DFT results

According to r²SCAN with spin–orbit coupling, hole carriers in lithium propionate in P2$_1$/c, No. 14 (remark: The holes are so heavy that they may hop rather than move in bands, which the calculation assumes) has a maximum power factor divided by relaxation time at 300 K of 3.9 ×10¹⁰ W/(m K² s).
At the r²SCAN with spin–orbit coupling level, hole carriers in Ba$_6$Nb$_2$O$_{11}$ in P1, No. 1 (remark: The holes are so heavy that they may hop rather than move in bands, which the calculation assumes) shows a maximum power factor divided by relaxation time at 300 K of 5.3 ×10¹⁰ W/(m K² s), a maximum power factor divided by relaxation time at 600 K of 3.9 ×10¹⁰ W/(m K² s) and a maximum power factor divided by relaxation time at 900 K of 3.5 ×10¹⁰ W/(m K² s).
According to HSE06 with spin–orbit coupling, hole carriers in EuGe2-type barium disilicide has a maximum power factor divided by relaxation time at 300 K of 0.0016 ×10¹⁰ W/(m K² s).
According to r²SCAN with spin–orbit coupling, hole carriers in C$_7$H$_5$NO$_5$Sr in P-1, No. 2 (remark: The holes are so heavy that they may hop rather than move in bands, which the calculation assumes) has a maximum power factor divided by relaxation time at 600 K of 6.4 ×10¹⁰ W/(m K² s) and a maximum power factor divided by relaxation time at 900 K of 6.7 ×10¹⁰ W/(m K² s).